Relaxed structures from a DFT study of the etch step (*Ge)GeH2F → *GeH + GeHF(g) (GeHF leaving) on Ge(111), with one H on each top Ge atom

They can include metastable forms, forms that only their symmetry keeps from distorting, and reference structures, such as a clean host or a free molecule. Many lattices were held, and may come from another functional. Learned potentials proposed many of the starting structures, and made any amorphous part.

A slab (1 F, 55 Ge and 19 H atoms), relaxed in r2SCAN+rVV10 with the first 27 atoms held:
75
Lattice="11.9997 0 0 -5.9999 10.3921 0 0 0 25" pbc="T T F"
H 0 0 6
H 4 0 6
H 8 0 6
H -2 3.464 6
H 2 3.464 6
H 6 3.464 6
H -4 6.928 6
H 0 6.928 6
H 4 6.928 6
Ge 0 0 7.541
Ge 4 0 7.541
Ge 8 0 7.541
Ge -2 3.464 7.541
Ge 2 3.464 7.541
Ge 6 3.464 7.541
Ge -4 6.928 7.541
Ge 0 6.928 7.541
Ge 4 6.928 7.541
Ge 0 2.309 8.358
Ge 4 2.309 8.358
Ge 8 2.309 8.358
Ge -2 5.773 8.358
Ge 2 5.773 8.358
Ge 6 5.773 8.358
Ge -4 9.237 8.358
Ge 0 9.237 8.358
Ge 4 9.237 8.358
Ge -0.001 2.309 10.796
Ge 3.998 2.308 10.796
Ge 7.999 2.312 10.797
Ge -2.002 5.775 10.797
Ge 1.999 5.772 10.797
Ge 6 5.772 10.796
Ge -4.001 9.238 10.795
Ge -0.003 9.238 10.796
Ge 4 9.238 10.796
Ge 2 1.153 11.618
Ge 6.001 1.154 11.616
Ge 9.999 1.154 11.617
Ge -0.001 4.618 11.615
Ge 4.002 4.616 11.613
Ge 8 4.62 11.624
Ge -2.001 8.083 11.618
Ge 2.001 8.082 11.608
Ge 6.001 8.081 11.612
Ge 2.003 1.151 14.062
Ge 5.999 1.159 14.058
Ge 10.001 1.156 14.06
Ge -0.001 4.616 14.057
Ge 4.004 4.609 14.058
Ge 7.997 4.619 14.071
Ge -2.006 8.081 14.06
Ge 1.995 8.086 14.052
Ge 6.012 8.08 14.058
Ge 8.001 0.002 14.839
Ge -1.999 3.463 14.847
Ge 2 3.462 14.843
Ge -0.001 6.925 14.838
Ge 4.002 6.927 14.827
Ge -5.999 10.39 14.844
Ge -1.994 10.389 14.845
Ge 6.002 3.46 14.863
Ge -3.995 6.923 14.866
H 0.007 0.003 16.395
H 5.997 3.442 16.408
H -1.989 3.458 16.397
H 2.003 3.463 16.393
H -3.978 6.939 16.412
H 0.014 6.923 16.389
H -1.991 10.388 16.395
H 2.006 10.384 16.39
Ge 4.112 6.858 17.246
F 5.61 5.986 17.566
H 3.027 6.027 17.937
H 4.298 8.209 17.944

A slab (1 F, 55 Ge and 19 H atoms), relaxed in r2SCAN+rVV10 with the first 27 atoms held:
75
Lattice="11.9997 0 0 -5.9999 10.3921 0 0 0 25" pbc="T T F"
H 0 0 6
H 4 0 6
H 8 0 6
H -2 3.464 6
H 2 3.464 6
H 6 3.464 6
H -4 6.928 6
H 0 6.928 6
H 4 6.928 6
Ge 0 0 7.541
Ge 4 0 7.541
Ge 8 0 7.541
Ge -2 3.464 7.541
Ge 2 3.464 7.541
Ge 6 3.464 7.541
Ge -4 6.928 7.541
Ge 0 6.928 7.541
Ge 4 6.928 7.541
Ge 0 2.309 8.358
Ge 4 2.309 8.358
Ge 8 2.309 8.358
Ge -2 5.773 8.358
Ge 2 5.773 8.358
Ge 6 5.773 8.358
Ge -4 9.237 8.358
Ge 0 9.237 8.358
Ge 4 9.237 8.358
Ge 0.001 2.308 10.796
Ge 3.998 2.311 10.795
Ge 8 2.314 10.798
Ge -2.007 5.769 10.799
Ge 2.001 5.767 10.798
Ge 6.001 5.773 10.805
Ge -4.001 9.238 10.795
Ge -0.007 9.239 10.783
Ge 4.006 9.237 10.797
Ge 2.001 1.154 11.62
Ge 6 1.152 11.6
Ge 10 1.154 11.612
Ge -0.002 4.617 11.615
Ge 4.004 4.616 11.632
Ge 7.997 4.618 11.646
Ge -1.999 8.081 11.603
Ge 1.995 8.085 11.584
Ge 6.006 8.081 11.635
Ge 5.995 1.155 14.032
Ge -2.008 8.078 14.037
Ge 1.96 8.103 14.019
Ge 2.001 1.149 14.064
Ge 10 1.153 14.053
Ge -0.001 4.613 14.057
Ge 4.01 4.576 14.087
Ge 7.992 4.614 14.1
Ge 6.027 8.09 14.094
Ge 3.972 6.93 14.724
Ge 7.994 0.006 14.827
Ge -0.01 6.924 14.83
Ge -1.992 10.382 14.83
Ge -0.004 0.011 14.862
Ge 6.011 3.432 14.889
Ge -1.997 3.457 14.85
Ge 1.99 3.455 14.857
Ge -3.977 6.921 14.886
H 3.79 6.951 16.32
H 0.001 0.041 16.409
H 5.995 3.308 16.423
H -1.972 3.441 16.399
H 1.987 3.454 16.406
H 0.009 6.939 16.379
H -3.873 6.984 16.422
H -1.979 10.377 16.379
H 1.991 10.373 16.377
F 5.976 5.708 17.036
Ge 5.071 7.123 17.707
H 3.939 6.218 18.392
